First-principles data

According to rev-vdW-DF2, an ordered monolayer of the phosphonic acid C11H26NO3P (R-PO(OH)2 → RPO3H* + ½ H2, R = 11-aminoundecyl) on bare Cu(111) (5.21 molecules per nm², 2 per cell) has a no. of gauche bonds in tails of 0 per cell, an average number of molecule–surface bonds of 2.5 per molecule and a mean bonding distance between oxygen in the molecule and copper in the surface of 2.08 Å.